Calculated properties

Formula & Space group & System & Functional & Calculated band gap [eV] \\
\hline
MgIn$_{2}$Se$_{4}$ & R$\bar{3}$m & start: r²SCAN & GW (G0W0@r2SCAN) & 1.74 \\